Calculated properties

According to r2SCAN+rVV10, Mg4ON2(11-20) (No. 160) has an ionization energy of 4.2 eV.
According to r2SCAN, ordered Ga0.5Al0.5P(11-20) (No. 160) has an ionization energy of 5.8 eV.
According to r2SCAN+D4, the (001) surface of ThTe3 (thorium tritelluride) (No. 11) has an ionization energy of 5.8 eV.
At the r2SCAN+rVV10 level, the (001) surface of Rb2CdCl4 (rubidium tetrachlorocadmate) (No. 139) shows an ionization energy of 6.4 eV.
According to r2SCAN, the (101) surface of GeSi2O6 (C2/c) has an ionization energy of 8.4 eV.
At the r2SCAN level, the (11-2) surface of CaLa2PdO6 (P21/c) shows an ionization energy of 5.4 eV.
According to r2SCAN+rVV10, the (10-11) surface of SiO2 (silicon dioxide) (No. 152) has an ionization energy of 8.3 eV. As measured, SiO2 (amorphous) has an ionisation energy of 9.4 eV.
According to r2SCAN+rVV10, the (001) surface of BS (C2/m) has an ionization energy of 5.8 eV.
At the r2SCAN level, SrSnTe2(010) (No. 31) shows an ionization energy of 4.7 eV.
According to r2SCAN+rVV10, KSiIO6(0001) (No. 149) has an ionization energy of 5.3 eV.
At the r2SCAN+rVV10 level, ordered Mg0.5Zn0.5Te(102) (No. 122) shows an ionization energy of 5.7 eV.
According to r2SCAN, the (01-11) surface of Nd2O3 (neodymium(III) oxide) (No. 164) (remark: 4f levels left out) has an ionization energy of 5.3 eV.
At the r2SCAN level, the (01-11) surface of Dy2O2S (dysprosium oxysulfide) (No. 164) (remark: 4f levels left out) shows an ionization energy of 5.4 eV.
At the r2SCAN level, the (110) surface of Zn3(BO3)2 (zinc orthoborate) (No. 2) shows an ionization energy of 6.6 eV.
At the r2SCAN+rVV10 level, the (130) surface of YAcSe3 (Cmcm) shows an ionization energy of 4.6 eV.
According to r2SCAN+rVV10, NaCa3AlAs2Se2(001) (No. 15) has an ionization energy of 3.6 eV.